Simulation summary

GGA-PBEsol gives ordered Ta0.75Nb0.25Rh (No. 139) a ΔH_f of -0.47 eV atom⁻¹. HISS predicts that Au4BC (No. 123) (remark: without LO-TO splitting) has a highest optical phonon frequency at Γ of 245 cm-1.